First-principles data

When rhombohedral ordered Cd0.75Mg0.25Se0.25Te0.75 (space group R3m) is calculated with DFT-LDA, the formation energy per atom is -0.52 eV/atom.
We ran DFT (r2SCAN) on Sc3Ga2Al2N7 (space group R-3m) and found that its formation energy per atom is -1.34 eV/atom.
We ran hybrid DFT (HSE06) on orthorhombic LuSeF (space group Cmcm) (remark: doubtful: it includes the strain energy of another functional's geometry) and found that its formation energy per atom is -3.02 eV/atom.
When orthorhombic In4PdNiCa2 (space group Amm2) is calculated with optB88-vdW (remark: doubtful: it includes the strain energy of another functional's geometry), the formation energy per atom is -0.52 eV/atom.
When BaPtCuGe2 (space group I-4m2) is calculated with hybrid DFT (HSE06), the formation energy per atom is -0.55 eV/atom.
We ran DFT (PBEsol) on NaGaS2 (space group P-3m1) and found that its formation energy per atom is -0.90 eV/atom.
When monoclinic Lu2YLa3Se3S3 (space group Cm) is calculated with PET-MAD-S 1.6 (machine-learned potential), the formation energy per atom is -2.20 eV/atom.
When NaLi3Cl2I2 (space group C2) is calculated with r²SCAN+D3(BJ) (remark: doubtful: it includes the strain energy of another functional's geometry), the formation energy per atom is -1.82 eV/atom.
We ran MACE-MPA-0 (machine-learned potential) on monoclinic TiTaGe2Si2 (space group C2/m) and found that its formation energy per atom is -0.30 eV/atom.
When tetragonal AlAsO4 (space group I4_1md) is calculated with DFT (PBEsol), the formation energy per atom is -2.01 eV/atom. In the lab, AlAsO4 (P3121) shows a formation enthalpy of -1431.1 kJ/mol (298.15 K).
We ran hybrid DFT (HSE06) on cubic La2MgSr (space group Fm-3m) and found that its formation energy per atom is 0.08 eV/atom.
We ran DFT (PBEsol) on cubic GaYF6 (space group Fm-3m) and found that its formation energy per atom is -3.39 eV/atom.
We ran DFT-LDA on Na2YScS4 (space group P-3m1) (remark: doubtful: it includes the strain energy of another functional's geometry) and found that its formation energy per atom is -1.90 eV/atom.
We ran MACE-MPA-0 (machine-learned potential) on triclinic ordered In0.25Ga0.5Al0.25Sb0.75As0.25 (space group P1) and found that its formation energy per atom is -0.19 eV/atom.
When tetragonal InAuSc2 (space group P4/mmm) is calculated with SCAN, the formation energy per atom is -0.88 eV/atom.
When orthorhombic NiPtIrTi (space group Pmmm) is calculated with hybrid DFT (HSE06), the formation energy per atom is -0.78 eV/atom.
We ran optB86b-vdW on tetragonal PtNiY2C (space group P4/mmm) and found that its formation energy per atom is -0.73 eV/atom.
When VMoIr6 (space group Fm-3m) is calculated with PET-OMAD-S (machine-learned potential), the formation energy per atom is -0.38 eV/atom.
We ran rev-vdW-DF2 on AlRhF6 (space group R-3) and found that its formation energy per atom is -2.53 eV/atom.
When tetragonal Al4ScSb5 (space group I-4) is calculated with DFT-LDA, the formation energy per atom is -0.21 eV/atom.
When Pb2PtS6 (space group C2/m) is calculated with rVV10, the formation energy per atom is -0.27 eV/atom.
We ran SOGGA on tetragonal Zn4BeTe5 (space group I-4m2) and found that its formation energy per atom is -0.33 eV/atom.
We ran DFT-LDA on NiZrGe half-Heusler and found that its formation energy per atom is -0.89 eV/atom.
When cubic SnAgSb (space group F-43m) is calculated with DFT-LDA, the formation energy per atom is 0.04 eV/atom.